First-principles data

When tetragonal Hf2PbSiO8 (I-4m2) is calculated with HSE06@PBE, the theoretical lowest direct bandgap is 3.688 eV.
When monoclinic CoFe2CrO6 (C2/m) is calculated with PBE+U, the formation energy is -1.6 eV atom⁻¹.
When hexagonal ThMn2 (P6_3/mmc) (AFM stacking of FM (11-20) layers) is calculated with AM05 (remark: doubtful: it includes the strain energy of another functional's geometry), the energy relative to the FM-initialized state is 29.22 meV per Mn atom.
We ran mBJ on tetragonal Na2CaNI (P4/mmm) and found that its theoretical E_gap is 1.4 eV.
We ran GFN1-xTB (tight binding) on trigonal GaAl2As3 (P3m1) and found that its volume per atom is 22 Å3/atom.
When defect chalcopyrite cadmium gallium selenide (biaxially strained by +1% in the (110) plane) is calculated with GLLB-SC, the m_h* (harmonic average over directions) is 0.411 mₑ.
We ran r2SCAN+D4 on orthorhombic LaLu2AlO6 (Pmn2_1) (remark: doubtful: it includes the strain energy of another functional's geometry) and found that its formation energy is -3.6 eV atom⁻¹.
When RuTe2 (Pa-3) is calculated with SevenNet-l3i5 (machine-learned potential), the wavenumber of the lowest-lying optical phonon at the Brillouin zone centre (negative if imaginary) is 66.54 cm⁻¹.